Computed values

DFT-HSE06 run on ZnSbAs in P3m1 finished: density of states within about 0.2 eV of the Fermi level = 0.318 states/eV per atom, mean Fermi velocity = 9.603 10⁵ m/s
DFT-r2SCAN run on BaAu in Pnma finished: density of states within about 0.2 eV of the Fermi level = 0.628 states/eV per atom
DFT-r2SCAN run on Ni3Pt4Cu in P4/mmm, P = 2.5 GPa finished: density of states within about 0.2 eV of the Fermi level = 0.855 states/eV per atom, spin polarisation near the Fermi level = -57.58 %, largest spin moment on one atom = 1.002 μB
DFT (LDA) run on Rh5Al3 in Cmmm, +1% biaxial strain parallel to (001) finished: density of states within about 0.2 eV of the Fermi level = 0.665 states/eV per atom
r2SCAN+rVV10 run on LaCoAs in I41md finished: density of states within about 0.2 eV of the Fermi level = 0.984 states/eV per atom
HSE12 run on Sc4RhCo2Hg in R-3m, +1.2% biaxial strain parallel to (0001) finished: density of states within about 0.2 eV of the Fermi level = 0.283 states/eV per atom, spin polarisation near the Fermi level = 20.66 %, largest spin moment on one atom = 1.879 μB
DFT-HSE06 run on Mg7Zn in P-6m2, uniaxial [1-100] strain of +0.5% (remark: doubtful) finished: density of states within about 0.2 eV of the Fermi level = 0.322 states/eV per atom
LAK run on LiMgPtSb in F-43m finished: density of states within about 0.2 eV of the Fermi level = 0.090 states/eV per atom
DFT-PBEsol run on Y2NiPdGa in Imm2 finished: density of states within about 0.2 eV of the Fermi level = 0.684 states/eV per atom
optPBE-vdW run on Ni2Ru7 in Immm finished: density of states within about 0.2 eV of the Fermi level = 1.187 states/eV per atom
DFT-r2SCAN run on Zr6RuIn2 in P-62m finished: density of states within about 0.2 eV of the Fermi level = 1.097 states/eV per atom, shear modulus (Hill average) = 44.59 GPa, Young's modulus (Hill average) = 117.3 GPa, elastic constant C11 = 164.8 GPa, elastic constant C12 = 88.87 GPa, elastic constant C13 = 71.95 GPa
DFT-PBEsol run on Ca2Cu3PdGe2P2 in C2, +2.4% biaxial strain parallel to (001) finished: density of states within about 0.2 eV of the Fermi level = 0.258 states/eV per atom, energy relative to the unstrained cell = 8.740 meV/atom, mean in-plane stress, positive in tension = 3.632 GPa
AM05 run on NiCu3O6 in Cmmm finished: density of states within about 0.2 eV of the Fermi level = 0.790 states/eV per atom, spin polarisation near the Fermi level = 2.24 %, largest spin moment on one atom = 0.571 μB
vdW-DF-C09 run on Hf8Mo in I4/mmm, with the lattice vectors of Ta8Mo finished: density of states within about 0.2 eV of the Fermi level = 1.206 states/eV per atom
DFT-PBEsol run on ScRuNiGe2 in I-4m2 finished: density of states within about 0.2 eV of the Fermi level = 0.517 states/eV per atom
BEEF-vdW run on InGa2Se4 in P-42m, +2.4% biaxial strain parallel to (100) finished: density of states within about 0.2 eV of the Fermi level = 0.348 states/eV per atom, energy relative to the unstrained cell = 0.683 meV/atom, mean in-plane stress, positive in tension = 0.124 GPa